gaseous Mo(CO)5(N2), name: pentacarbonyl(dinitrogen)molybdenum by binary-encounter-Bethe (BEB) theory on Hartree-Fock orbitals with an ωB97M-V threshold (remark: not checked against measurements; its ionization threshold is unsure; Hartree-Fock's electronic state may differ from DFT's) => peak total electron-impact ionization cross section 20.4 Å², electron energy at the peak of the ionization cross section 91 eV